DFT results

GaCoLa3S7 (P6_3, no. 173) by r2SCAN meta-GGA -> stiffness coefficient c11 106 GPa, stiffness coefficient c12 36.8 GPa, stiffness coefficient c13 48.4 GPa, stiffness coefficient c33 60.1 GPa, stiffness coefficient c44 34.6 GPa
GaNiAs (F-43m, no. 216) by r2SCAN meta-GGA -> NN Ni–As separation 2.46 angstrom, NN Ni–Ga separation 2.46 angstrom
SrBa2I6 (P-62m, no. 189) by r2SCAN+rVV10 -> in-plane electron effective mass m*ab 0.55 m_0, c-axis electron effective mass 0.47 m_0
Fe3CaSi2 (P6/mmm, no. 191) by r2SCAN meta-GGA -> Ca 3d partial density of states at the Fermi level per eV per Ca atom 0.41, Fe 3d partial density of states at the Fermi level per eV per Fe atom 0.82, Si 3p partial density of states at the Fermi level per eV per Si atom 0.16
FeY2LiO6 (R-3, no. 148) by HSE06 hybrid DFT -> computed bandgap energy 2.6 eV
Fe6NiPt5 (Immm) by r2SCAN meta-GGA -> saturation magnetization 1.54 T, DOS spin polarization at EF -55 %
HfGa2PbCl8 (P2/m, no. 10) by r2SCAN+rVV10 -> NN Hf–Cl separation 2.40 angstrom, NN Ga–Cl separation 2.72 angstrom, NN Pb–Cl separation 2.85 angstrom
CaMn5Cl12 (C2/m) by HSE06 hybrid DFT -> size of the largest magnetic moment inside any manganese atomic sphere 4.52 μB
CuSmBaTeSe2 (Cmcm, no. 63) by r2SCAN+rVV10 -> volume 29 A^3/atom
Pt10LaCa (Pmmm, no. 47) by r2SCAN meta-GGA -> computed fundamental gap including spin–orbit effects 0.00 eV
LaKCs2Br6 (P2_1/c, no. 14) by r2SCAN+rVV10 -> centre of gravity of the occupied La 4f states with respect to the top of the valence band -0.39 eV, 4p-projected electron count per Br site in the occupied bands 5.6, centre of gravity of the occupied Br 4p states with respect to the top of the valence band -0.65 eV
In2SiF8 (C2/m, no. 12) by r2SCAN+rVV10 shifted to the HSE06 gap -> long-wavelength refractive index 1.62, ion-clamped dielectric constant 2.63, RI at 589 nm 1.67, static electronic birefringence 0.188, birefringence at 589 nm 0.263, Abbe's number 16